amorphous HfO2 surface with an OH density of 6.7 nm⁻², reaction O-[C3H9Si]* + Y(MeCp)3 → O-Y(MeCp)2* + [C3H9Si]MeCp (Y(MeCp)3 = tris(methylcyclopentadienyl)yttrium) at a full inhibitor layer of (dimethylamino)trimethylsilane (bound by SiMe3(NMe2) + H* → SiC3H9* + C2H7N; 2.5 per nm²), less one molecule per cell,, 1.19 nm² supercell, gas pressure 10 Pa by transition-state theory on ωB97M-V//r2SCAN+rVV10 (remark: not checked against measurements; a higher saddle may lie on the way; a spectator ligand has slipped on or left its metal; one patch of a glass that a learned potential made; with estimated vibrations) -> log10 of the net rate per site in s⁻¹ at 150 °C, ignoring competing reactions -32.4, log10 of the net rate per site in s⁻¹ at 250 °C, ignoring competing reactions -26.6, log10 of the net rate per site in s⁻¹ at 350 °C, ignoring competing reactions -22.9
clean Ru(0001), reaction Ru(tmm)(CO)3 → Ru(tmm)(CO)2* + CO* (Ru(tmm)(CO)3 = tricarbonyl(trimethylenemethane)ruthenium) at a full inhibitor layer of p-toluidine (bound by toluidine → C7H8N* + ½ H2; 1.9 per nm²), 1.57 nm² supercell, gas pressure 10 Pa by transition-state theory on r2SCAN+rVV10 (remark: not checked against measurements; from a constrained structure, not a true saddle; the inhibitors move aside, over an unknown barrier; the top may be a constrained point on the way into the layer; with estimated vibrations) -> log10 of the net rate per site in s⁻¹ at 150 °C, ignoring competing reactions -11.9, log10 of the net rate per site in s⁻¹ at 250 °C, ignoring competing reactions -9.9, log10 of the net rate per site in s⁻¹ at 350 °C, ignoring competing reactions -8.5
clean W(110), reaction HfCp(NMe2)3 → C11H22HfN3* + H* (by C-H scission; HfCp(NMe2)3 = (cyclopentadienyl)tris(dimethylamido)hafnium) at a full inhibitor layer of aniline (bound by aniline → C6H6N* + ½ H2; 2.7 per nm²), 1.48 nm² supercell, gas pressure 10 Pa by transition-state theory on optB88-vdW//r2SCAN+rVV10 (remark: not checked against measurements; a product has no bond to the surface, and might desorb; assumes that the H is carried off; with estimated vibrations) -> log10 of the net rate per site in s⁻¹ at 150 °C, ignoring competing reactions -8.9, log10 of the net rate per site in s⁻¹ at 250 °C, ignoring competing reactions -8.6, log10 of the net rate per site in s⁻¹ at 350 °C, ignoring competing reactions -8.3
hexagonal-phase La2O3(0001) hydroxylated to 10.0 OH groups/nm², reaction O-H* + Ru(EtCp)2 → O-Ru(EtCp)* + EtCpH (Ru(EtCp)2 = bis(ethylcyclopentadienyl)ruthenium) at a full inhibitor layer of aniline (bound by aniline + OH* → C6H6N* + H2O; 3.3 per nm²), less one molecule per cell,, 1.20 nm² supercell, gas pressure 10 Pa by transition-state theory on ωB97M-V//r2SCAN+rVV10 (remark: not checked against measurements; other bonds change too; the slab has a lower form; the surface has many forms, and lower ones may exist; with estimated vibrations) -> log10 of the net rate per site in s⁻¹ at 150 °C, ignoring competing reactions -25.6, log10 of the net rate per site in s⁻¹ at 250 °C, ignoring competing reactions -21.0, log10 of the net rate per site in s⁻¹ at 350 °C, ignoring competing reactions -17.9
SiOCH model surface of methylated a-SiO2 (2.8 Si-CH3/nm², 1.4 OH/nm²), reaction O-H* + Cu(hfac)2 → O-Cu(hfac)* + Hhfac (Cu(hfac)2 = bis(hexafluoroacetylacetonato)copper), 2.90 nm² supercell, gas pressure 10 Pa by transition-state theory on ωB97M-V//r2SCAN+rVV10 (remark: r2SCAN+rVV10 missed its lab check on sticking probabilities; one patch of a glass that a learned potential made; the slab may have a lower form) -> log10 of the net rate per site in s⁻¹ at 150 °C, ignoring competing reactions -2.8, log10 of the net rate per site in s⁻¹ at 250 °C, ignoring competing reactions -2.5, log10 of the net rate per site in s⁻¹ at 350 °C, ignoring competing reactions -2.5, log10 of the net rate per site in s⁻¹ at 450 °C, ignoring competing reactions -2.5
Mo(110), with half a layer of O in threefold hollows (2×1), reaction Hf(NEtMe)4 → Hf(NEtMe)3* + NEtMe* (Hf(NEtMe)4 = tetrakis(ethylmethylamido)hafnium), 1.12 nm² cell, gas at 10 Pa by transition-state theory on r2SCAN+rVV10 (remark: this method missed its lab check on sticking probabilities; a lower path may exist; crowded by its periodic images; the product can fall back, so it assumes a further step that takes 1 s) -> log10 of the net rate per site in s⁻¹ at 150 °C, ignoring competing reactions -1.1, log10 of the net rate per site in s⁻¹ at 250 °C, ignoring competing reactions -1.1, log10 of the net rate per site in s⁻¹ at 350 °C, ignoring competing reactions -1.0, log10 of the net rate per site in s⁻¹ at 450 °C, ignoring competing reactions -1.7
β-Si3N4(0001) with 6.0 OH and 6.0 NH per nm², carrying the product of O-H* + Ru(cymene)(chd) → O-Ru(cymene)(chd·H)*, reaction Ru(cymene)(chd·H)* + H2 → Ru(chd·H)(H2)* + cymene, 1.50 nm² supercell, gas pressure 10 Pa by transition-state theory on rev-vdW-DF2//r2SCAN+rVV10 (remark: not checked against measurements; a lower path may exist; from a constrained structure, not a true saddle; the slab has a lower form; with estimated vibrations) -> log10 of the net rate per site in s⁻¹ at 150 °C, ignoring competing reactions -14.0, log10 of the net rate per site in s⁻¹ at 250 °C, ignoring competing reactions -10.3, log10 of the net rate per site in s⁻¹ at 350 °C, ignoring competing reactions -7.9, log10 of the net rate per site in s⁻¹ at 450 °C, ignoring competing reactions -6.1
Si0.5Ge0.5(100), with OH on each dimer's Si and H on its Ge, on alternate sides of the row, reaction O-H* + HfCl4 → O-HfCl3* + HCl, 1.22 nm² cell, gas at 10 Pa by transition-state theory on HSE06-D3(BJ)//r2SCAN+rVV10 (remark: r2SCAN+rVV10 missed its lab check on sticking probabilities; one random arrangement of the alloy) -> log10 of the net rate per site in s⁻¹ at 150 °C, ignoring competing reactions 4.1, log10 of the net rate per site in s⁻¹ at 250 °C, ignoring competing reactions 4.1, log10 of the net rate per site in s⁻¹ at 350 °C, ignoring competing reactions 4.0, log10 of the net rate per site in s⁻¹ at 450 °C, ignoring competing reactions 3.7